Calculated properties

When Au3CuAg2 (C2/m) (+3% uniaxial strain along [010]) is calculated with r2SCAN, the lattice parameter along the a axis is 8.964 Å, the lattice constant b is 4.079 Å, the cell parameter along the c axis is 5.707 Å, the calculated density is 14.57 g/cm³, the mean nearest-neighbor separation is 2.816 Å and the min. Au–1NN distance is 2.804 Å.